Crystal & Case & Functional & Remark & C_Q(⁷¹Ga) [MHz] \\
\hline
a-InGaZnO$_{4}$ (cooling rate 270 K/ps) & Ga atom (bonded to 6 O at 1.93 to 2.16 Å), defect-free, quenched sample 1 & LAK on r²SCAN geometries & such values missed their lab check; a learned potential made the glass & 5.8 \\
amorphous In-Ga-Zn-O (In:Ga:Zn = 4:2:3) & Ga atom (bonded to 5 O; 3.67 Å from the defect) at an O vacancy (charge +2; the missing O was bonded to 2 In and 2 Zn; nearest metals Zn at 2.3 Å, In at 2.5 Å, Zn at 2.6 Å, In at 3.1 Å and In at 3.3 Å) & HSE06 on r²SCAN geometries & such values missed their lab check; a learned potential made the glass & 15.9 \\